r²SCAN gives MnPtNiGa in F-43m (at 8 GPa) a density of states within about 0.2 eV of the Fermi level of 0.569 states/eV per atom, a mean Fermi velocity of 5.243 10⁵ m/s, a spin polarisation near the Fermi level of -40.30 % and a largest spin moment on one atom of 3.797 μB.
BLYP predicts that LaIr2Zn2 in I4/mmm has a density of states within about 0.2 eV of the Fermi level of 0.423 states/eV per atom.
PBEsol predicts that NdAlSi2 in P-3m1, no. 164 (+0.8% isotropic strain within the (0001) plane) has a volume of 20 Å³/atom.
LDA gives Cd2Zn3Ga3 in R32, no. 155 a density of states within about 0.2 eV of the Fermi level of 0.333 states/eV per atom.
MACE-MPA-0 (machine-learned potential) gives HfCo4Al5 in P4/mmm, no. 123 a shear modulus (Hill average) of 102.1 GPa, a Young's modulus (Hill average) of 256.0 GPa, an elastic constant C11 of 272.9 GPa, an elastic constant C12 of 122.9 GPa, an elastic constant C13 of 123.0 GPa and an elastic constant C33 of 276.9 GPa.
r²SCAN gives WRh2Al in P4/mmm, no. 123 (+2% isotropic strain within the (100) plane) a volume of 14 Å³/atom.
PET-OMAD-S (machine-learned potential) gives Mo2ZnC in R-3m, no. 166 an energy of formation of 0.0 eV/atom.
r²SCAN predicts that FeRh3Ni3 in I4mm, no. 107 (remark: doubtful; without LO-TO splitting) has a top optical phonon of 271 cm-1.